Compound	System	Method	Remark	Result
isolated slab with 3 metal-atom layers built from bulk P21/c HfO2 in the (-111) orientation	with 4 H2O taken up on each face per 44 Å² cell	one-shot HSE06 on r2SCAN+rVV10 orbitals and geometries	not checked against measurements; some molecules are loosely bound and turn easily; sensitive to the arrangement of H; the k-mesh can miss a band edge	ionization energy (IE) on the side with the higher vacuum energy 6.26 eV; ionisation potential referenced to the lower of the two faces' vacuum levels 6.23 eV; electron affinity referenced to the higher of the slab's two vacuum levels 0.64 eV; EA (lower-vacuum-level face) 0.60 eV; calculated VBM–CBM gap (counting any surface states) 5.62 eV
isolated slab with 6 metal-atom layers built from bulk P21/c Hf0.5Zr0.5O2 in the (001) orientation	Hf and Zr in alternate planes, with 1 H2O taken up on each face per 27 Å² cell	r2SCAN+rVV10	the same calculation in HSE06 missed its lab check; sensitive to the arrangement of H; the k-mesh can miss a band edge	bulk-based ionization potential (IP) of the surface with higher E_vac 7.13 eV; E_vac − E_VBM(bulk) on the side with the lower vacuum level 7.03 eV